Q: What does ωB97M-V/SMD//B3LYP-D4 give for the aqueous-phase peracetic acid oxidation of the Si-Sn bond in a SiF3-SnH3 cluster representing SiGeSn (3 further explicit waters, etchant at 1 mol/L, multistep oxidation) (remark: this method missed its lab check)?
A: The Gibbs energy of the reactant complex relative to the separated reactants (25 °C) is 27.2 kJ/mol, the Gibbs energy of the first transition state relative to the separated reactants (Si-O forms and 2 H transfers, 25 °C) is 36.7 kJ/mol, the Gibbs energy of the intermediate relative to the separated reactants (adduct, 25 °C) is 24.8 kJ/mol, the Gibbs energy of the second transition state relative to the separated reactants (Sn-O forms, Si-Sn breaks, O-O breaks and 2 H transfers, 25 °C) is 41.0 kJ/mol and the Gibbs energy of the product complex relative to the separated reactants (25 °C) is -469.1 kJ/mol.

Task: estimate the r²SCAN result for a Zn atom (bonded to 5 O; 3.62 Å from the defect) at interstitial H (charge -1; as H on metal; nearest metals In at 1.9 Å, In at 2.0 Å, Ga at 2.8 Å, Ga at 3.0 Å and In at 3.5 Å) in amorphous In-Ga-Zn-O (In:Ga:Zn = 3:2:1) (remark: not checked against measurements; a learned potential made the glass; the structure isn't a minimum in HSE06; usually not the lowest form at this charge; without the cell's charged background, about 0.2 eV higher per unit of positive charge; with the core hole its sign may differ).
Answer: initial-state Zn 1s binding-energy shift (relative to its element's mean in the defect-free film) 0.16 eV and initial-state Zn 1s binding-energy shift (relative to the same atom without the defect) 0.11 eV

Q: What does ωB97X-D3(BJ) give for the transition state of the gas-phase oxidative addition Ir(acac)(CO)2 + HCl → IrH(acac)Cl(CO)2 (singlet path; acac: acetylacetonate)?
A: The magnitude of the imaginary frequency is 695 cm-1 and the total Hirshfeld charge on the first reactant's atoms is 0.22 e.

Task: estimate the HSE06 band edges on the r2SCAN+rVV10 line-up result for a shorted capacitor of polar (Pca21) Hf0.5Zr0.5O2 (001) between RuAl(110) electrodes (8 cation planes thick, ordered alloy, CsCl-type RuAl strained to fit the film, abrupt single-domain model, polarization counted from cubic fluorite) (remark: this method missed its lab check).
Answer: electron barrier (interface that the polarization points away from) 2.12 eV, electron barrier (interface that the polarization points toward) 1.99 eV, hole barrier (interface that the polarization points away from) 3.65 eV and hole barrier (interface that the polarization points toward) 3.79 eV

Task: estimate the HSE06 on r2SCAN geometries result for an O atom (of a hydroxyl; neighbours In at 2.05 Å (which has 5 O), In at 2.15 Å (6 O); H at 0.999 Å; 1.0 Å from the defect) at an O vacancy holding two H (charge +2; as one H on metal and a hydroxyl; the missing O was bonded to 3 In and 1 Zn; nearest metals Zn at 1.7 Å, In at 2.2 Å, In at 2.3 Å, In at 2.5 Å and Zn at 3.0 Å) in InGaZnO4 in the amorphous phase (remark: such values missed their lab check; a learned potential made the glass).
Answer: quadrupole coupling C_Q of ¹⁷O 5.92 MHz and field-gradient asymmetry η 0.36

Q: What does r²SCAN give for H at an interstitial site in amorphous In-Sn oxide (In:Sn = 9:1 at. ratio) (153-atom sample no. 5, Fermi level at the conduction band minimum, against ½H2) (remark: a learned potential made the glass; not checked against measurements; the trap may ionise in a larger cell)?
A: The formation energy at the most stable site (charge -1, as a hydroxyl beside two trapped electrons) is 1.16 eV.

Q: What does transition-state theory on r2SCAN+rVV10 (no better than guessing on published processes) give for the initial uptake of MoO2Cl2 after the inhibitor (dimethylamino)trimethylsilane (100 Pa; a full layer wherever it stays) on adsorbate-free Mo(110) against model SiOCH (methylated a-SiO2, 2.8 Si-bound CH3 and 1.4 OH per square nanometre) (precursor at 10 Pa) (remark: this method missed its lab check on sticking probabilities; first steps on ideal surfaces, not a film's selectivity; one patch of a glass that a learned potential made; the slab may have a lower form; this approach missed its lab check on selectivity; uptake on Mo(110) may be too high)?
A: The log10 of the uptake rate on Mo(110) over that on SiOCH (250 °C) is 10.1, the log10 of the uptake rate on Mo(110) over that on SiOCH (400 °C) is 8.8 and the log10 of the uptake rate on Mo(110) over that on SiOCH (550 °C) is 7.9.

Task: estimate the ωB97M-V//ωB97X-D3(BJ) result for the gas-phase DEA reaction TeOCl2 + e⁻ → TeCl2 + O⁻ (remark: not checked against measurements).
Answer: thermochemical threshold energy at 0 K 2.07 eV